Computed values

With MS1, we obtain for BaCoSn3 (space group I4mm, no. 107) a computed band gap of 0.00 eV.

With DFT-HSE06, we obtain for Cr5Al (space group C2/m) a computed band gap of 0.00 eV.